Task: estimate the r²SCAN on r²SCAN+rVV10 geometries result for a surface O atom (bonded to H, and to Si of the adsorbate; accepting an H bond from O, donating an H bond to O; 0.9 Å above the adsorbate-free surface's top heavy atom) beside reacted SiH2 (turned into H3OSi (with OH from the slab, on Si)) on α-cristobalite SiO2 (101) with silanol number α_OH = 4.9 nm⁻² (single silanols) (coverage 0.61 × 10¹⁴ cm⁻²) (remark: other products may be lower).
Answer: Bader charge on O in the ground state -1.48 e and QTAIM charge of O in the presence of the core hole, including the hole's charge -0.88 e

Task: estimate the r2SCAN result for C on Al's site next to C on Al's site in α-Al2O3 [R-3c] (charge +2).
Answer: O Bader charge averaged over 2 atoms located 1.4 Å from the center of the defect -1.34 e, O Bader charge averaged over 2 atoms located 2.2 Å from the center of the defect -1.38 e, O Bader charge averaged over 2 atoms located 2.8 Å from the center of the defect -1.39 e, O Bader charge averaged over 2 atoms located 3.0 Å from the center of the defect -1.64 e, O Bader charge averaged over 2 atoms located 3.4 Å from the center of the defect -1.67 e and O Bader charge averaged over 2 atoms located 3.9 Å from the center of the defect -1.67 e

Task: estimate the r2SCAN result for interstitial O next to interstitial O in monoclinic HfO2 [P21/c] (charge +2, atom: O with 2 O at 1.47 to 1.51 Å and 2 Hf at 2.29 to 2.54 Å, part of the defect).
Answer: ground-state Bader charge of O -0.17 e

Q: What does r²SCAN on r²SCAN+rVV10 geometries give for an O atom (bonded to H and C, and to Zr of the surface) of intact adsorbed HCOOH on clean monoclinic ZrO2(-111) surface (coverage 0.75 × 10¹⁴ cm⁻²) (remark: at best metastable, as a reacted form is lower)?
A: The Bader charge on O in the ground state is -1.19 e, the QTAIM charge of O in the presence of the core hole, including the hole's charge is -0.74 e and the ΔN_Bader of the adsorbate (core-hole state minus ground state, overestimates charge transfer) is 0.29.

Task: estimate the r2SCAN result for the Mg_Zn-Al_Zn complex in InGaZnO4 (IGZO) [P2/m] (Ga and Zn ordered in rows, charge +1, atom: O with 1 Al at 1.79 Å, 1 Ga at 1.92 Å and 1 Mg at 2.00 Å, 1.8 Å from the defect).
Answer: ground-state Bader charge of O -1.51 e and Bader charge difference Δq of O (defective minus pristine crystal) -0.21 e